Calculated properties

* cubic In$_{4}$As$_{3}$N [Pm$\bar{3}$m, cubic]: PBEsol (remark: doubtful: the cell and its end members may not have kept one structure) energy of mixing from InN and InAs in the Fm-3m structure 275.2 meV/atom